Task: estimate the r2SCAN result for an O atom (bonded to 2 In and 1 Zn; to 3 In and 1 Zn without the defect; 2.26 Å from the defect) at interstitial H (charge -1; as a hydroxyl; nearest metals Ga at 2.7 Å, In at 2.8 Å, In at 2.8 Å, Zn at 2.9 Å and In at 2.9 Å) in amorphous InGaZnO4 (remark: such values missed their lab check; a learned potential made the glass; it may ionize in a larger cell; metals trap two of the electrons, and in HSE06 such forms are almost never as stable as charge +1).
Answer: oxygen-17 quadrupolar coupling C_Q 4.47 MHz and quadrupolar asymmetry parameter ηQ 0.27